Calculated properties

We ran HSE06 hybrid DFT on the P-P pair (P(Si)–P(Si)) in zircon-type HfSiO4 (charge -1, spin 1/2, about C1 symmetry, nucleus: Hf with 8 O at 2.11 to 2.34 Å, 3.78 Å from the atom with the most spin) (remark: this charge is never the stable one; the isotropic part lacks core polarization) and found that its isotropic hyperfine coupling constant of ¹⁷⁷Hf is 13.5 MHz and its axial part (A∥ − A_iso)/2 of the ¹⁷⁷Hf hyperfine tensor is 1.12 MHz. When the Nb-Sn pair (Nb(Hf)–Sn(Hf)) in m-HfO2 (charge 0, spin 1/2, about C1 symmetry, nucleus: Hf with 7 O at 2.05 to 2.26 Å, 4.04 Å from the atom with the most spin) is calculated with r2SCAN on HSE06 geometries (remark: hardly checked against measurements for such a metal; the isotropic part lacks core polarization), the isotropic hyperfine coupling constant of ¹⁷⁷Hf is 5.79 MHz and the axial part (A∥ − A_iso)/2 of the ¹⁷⁷Hf hyperfine tensor is 0.57 MHz.